Computed values

- Mg2Ca6O in Fm-3m, cubic, (111)-oriented surface, 11.7 Å film: MACE-MPA-0 (machine-learned potential) surface energy per unit area 0.4 J/m2
- Ag2HgSiSeTe3 in Cm, (010) surface, 13.1 Å film: r2SCAN surface energy per unit area 0.3 J/m2
- Zn2CaBaGe2 in P-3m1, trigonal, (11-20)-oriented surface, 4.3 Å film: PBEsol surface energy per unit area 0.8 J/m2
- LaCo2Ga5 in Immm, (100) surface, 4.0 Å film: SevenNet-l3i5 (machine-learned potential) surface energy per unit area 1.1 J/m2
- Zn2CdMgSe4 in Cm, monoclinic, (010)-oriented surface, 6.2 Å film: r2SCAN+D3(BJ)-ATM (remark: doubtful: it includes the strain energy of another functional's geometry) surface energy per unit area 0.5 J/m2
- Al3LaO6 in C2/c, monoclinic, (001)-oriented surface, 5.4 Å film: MS1 (remark: doubtful: it includes the strain energy of another functional's geometry) surface energy per unit area 1.1 J/m2
- Co6V7 in R-3m, rhombohedral, (10-11)-oriented surface, 8.0 Å film: HSE06 (remark: doubtful: it includes the strain energy of another functional's geometry) surface energy per unit area 3.3 J/m2
- Gd2S3 in Pnma, (001) surface, 15.1 Å film: PET-OMat-S (machine-learned potential) surface energy per unit area 1.0 J/m2
- Ag8Pd in I4/mmm, tetragonal, (100)-oriented surface, 8.6 Å film: PET-MAD-S 1.6 (machine-learned potential) surface energy per unit area 1.1 J/m2
- InCuTe2 in Pmn21, orthorhombic, (100)-oriented surface, 4.4 Å film: r2SCAN surface energy per unit area 0.3 J/m2
- Cu2Ni5Ti in I4/mmm, tetragonal, (100)-oriented surface, 5.4 Å film: HSE06 (remark: doubtful: it includes the strain energy of another functional's geometry) surface energy per unit area 2.2 J/m2
- Mo2W2V7 in C2/m, monoclinic, (001)-oriented surface, 17.1 Å film: HSE06 (remark: doubtful: it includes the strain energy of another functional's geometry) surface energy per unit area 3.0 J/m2
- CuCo2Ti3 in P-3m1, trigonal, (10-10)-oriented surface, 7.2 Å film: r2SCAN (remark: doubtful) surface energy per unit area 2.5 J/m2
- ZnAg4Ca5 in P4/mmm, tetragonal, (101)-oriented surface, 14.3 Å film: PET-OMat-S (machine-learned potential) surface energy per unit area 0.7 J/m2
- Zr6C3N2 in C2/m, monoclinic, (110)-oriented surface, 14.1 Å film: PBEsol surface energy per unit area 2.6 J/m2
- CoFe4Mn in P3m1, trigonal, (11-20)-oriented surface, 7.3 Å film: GAM (remark: doubtful: it includes the strain energy of another functional's geometry) surface energy per unit area 1.1 J/m2
- Sc2YS3 in P-3m1, trigonal, (11-20)-oriented surface, 3.7 Å film: PBEsol surface energy per unit area 1.2 J/m2
- BaPd2P4 in I4/mmm, (100) surface, 10.2 Å film: r2SCAN+rVV10 (remark: doubtful: it includes the strain energy of another functional's geometry) surface energy per unit area 0.8 J/m2
- Mo2WO6 in P42/mnm, tetragonal, (001)-oriented surface, 8.1 Å film: r2SCAN surface energy per unit area 1.3 J/m2
- Cu3In in P63/mmc, (0001) surface, 8.6 Å film: PET-OMat-S (machine-learned potential) surface energy per unit area 1.0 J/m2
- Ag6LaBa2 in P6/mmm, hexagonal, (10-10)-oriented surface, 21.6 Å film: HSE06 (remark: doubtful: it includes the strain energy of another functional's geometry) surface energy per unit area 0.6 J/m2
- Sc8Te in P-62m, hexagonal, (10-10)-oriented surface, 14.5 Å film: vdW-DF2 (remark: doubtful: it includes the strain energy of another functional's geometry) surface energy per unit area 1.2 J/m2
- Sn4Ir4In2Ca in I-42m, tetragonal, (001)-oriented surface, 9.6 Å film: optB88-vdW (remark: doubtful: it includes the strain energy of another functional's geometry) surface energy per unit area 1.4 J/m2
- In2O3 in C2/m, (001) surface, 19.8 Å film: r2SCAN surface energy per unit area 1.0 J/m2